r2SCAN meta-GGA predicts that Cu$_{7}$Ag [P4/mmm, no. 123] has an electron-phonon resistivity at 300 K of 2.2 μΩ-cm.
r2SCAN meta-GGA predicts that ScRhSi [Pnma, no. 62] has an electron-phonon resistivity at 300 K of 45.0 μΩ-cm.
r2SCAN meta-GGA predicts that Cu$_{3}$Ag [P4/nmm, no. 129] has an electron-phonon resistivity at 300 K of 2.5 μΩ-cm.
r2SCAN meta-GGA gives YScZn2Sn2 [P63/mmc] an electron-phonon resistivity at 300 K of 27.0 μΩ-cm.
r2SCAN meta-GGA gives HoCuGe [P63mc] an electron-phonon resistivity at 300 K of 35.0 μΩ-cm.
PBEsol with spin–orbit coupling predicts that NiAs-type NiBi has an electron-phonon resistivity at 300 K of 13.0 μΩ-cm.
PBEsol with spin–orbit coupling predicts that NiAs-type NiPo has an electron-phonon resistivity at 300 K of 22.0 μΩ-cm.
r2SCAN meta-GGA gives 1T-PtTe$_{2}$ an electron-phonon resistivity at 300 K of 33.0 μΩ-cm.
r2SCAN meta-GGA gives MoRhP [Pnma, no. 62] an electron-phonon resistivity at 300 K of 59.0 μΩ-cm.
r2SCAN meta-GGA predicts that LaPd [Cmcm, no. 63] has an electron-phonon resistivity at 300 K of 23.0 μΩ-cm.
GGA-PBEsol gives Co$_{8}$Ir [I4/mmm, no. 139] an electron-phonon resistivity at 300 K of 8.4 μΩ-cm.
PBEsol with spin–orbit coupling predicts that LaPtSn [P-62m] has an electron-phonon resistivity at 300 K of 53.0 μΩ-cm.
PBEsol with spin–orbit coupling gives YPt$_{5}$Sb [P4/mmm, no. 123] an electron-phonon resistivity at 300 K of 21.0 μΩ-cm.
r2SCAN meta-GGA predicts that Mn5Si3-type Zr$_{5}$Si$_{3}$ has an electron-phonon resistivity at 300 K of 39.0 μΩ-cm.
GGA-PBEsol predicts that Mn$_{2}$Fe$_{3}$Ga$_{3}$ [Pmmm, no. 47] has an electron-phonon resistivity at 300 K of 34.0 μΩ-cm.
r2SCAN meta-GGA gives cubic Laves phase LaNi$_{2}$ an electron-phonon resistivity at 300 K of 33.0 μΩ-cm.